Calculations on lanthanum at the hafnium position (La_Hf) in hafnium zirconate (HfZrO4) (space group Pc) (polar orthorhombic phase, Hf and Zr in alternate (001) planes, charge 0, spin 1/2, about C1 symmetry, nucleus: La with 8 O at 2.22 to 3.03 Å, part of the defect, 4.7 Å from the atom with the most spin) with PBEsol on HSE06 geometries (remark: a lower, rearranged state exists; the defect's images may have set the spin's place) yield a local spin population from Voronoi analysis of 0.013 electrons.

Calculations on carbon at an interstitial site complexed with a germanium substitutional (C_i–Ge_Si) in elemental silicon-I (charge +1, spin 1/2, about Cs symmetry, nucleus: C with 3 Si at 1.77 to 1.85 Å, part of the defect and with the most spin) with DD-PBE0 on HSE06 geometries (remark: sensitive to the k-mesh) yield a local spin population from Voronoi analysis of 0.464 electrons.

Calculations on scandium at the silicon position (Sc_Si) in quartz (silicon dioxide) (space group P3_221) (charge +1, spin 1, about C1 symmetry, nucleus: Si with 4 O at 1.61 to 1.66 Å, 1.66 Å from the atom with the most spin) with PBEsol on HSE06 geometries (remark: a lower, rearranged state exists) yield a local spin population from Voronoi analysis of -0.002 electrons.

Calculations on boron at the silicon position (B_Si) in 3C-carborundum (space group F-43m) (3C polytype, charge 0, spin 1/2, about C3v symmetry, nucleus: Si with 4 C at 1.89 Å, 3.47 Å from the atom with the most spin, mean of 3 alike) with r²SCAN on HSE06 geometries yield a local spin population from Voronoi analysis of -0.001 electrons.